Computed values

amorphous TiO₂ surface with 4.1 OH per nm², after Ru(cymene)(chd) adsorption via H transfer from O-H* to chd, giving O-Ru(cymene)(chd·H)*, reaction Ru(cymene)(chd·H)* + H2 → Ru(chd·H)(H2)* + cymene (with the co-reactant's H-H bond parted), A = 1.46 nm² per cell by HSE06-D3(BJ)//r²SCAN+rVV10 (remark: not checked against measurements; one patch of a glass that a learned potential made) => reaction energy before product desorption, relative to the separated reactants 0.42 eV, net reaction energy with reactants and products at infinite separation 1.45 eV, desorption energy E_des of the gas-phase product 1.03 eV
bare amorphous HfO₂ substrate, methoxo(methyl)bis(methylcyclopentadienyl)hafnium adsorbed, A = 1.19 nm² per cell by transition-state theory on rev-vdW-DF2//r²SCAN+rVV10 (remark: this method missed its lab check on desorption; crowded by its periodic images; one patch of a glass that a learned potential made; the adsorbed molecule has a nearly broken bond) => Arrhenius Ea for molecular desorption at 250 °C 2.23 eV, log10 of the first-order rate constant for molecular desorption in s⁻¹ at 150 °C -6.3, log10 of the first-order rate constant for molecular desorption in s⁻¹ at 250 °C -1.2, log10 of the first-order rate constant for molecular desorption in s⁻¹ at 350 °C 2.3, log10 of the first-order rate constant for molecular desorption in s⁻¹ at 450 °C 4.7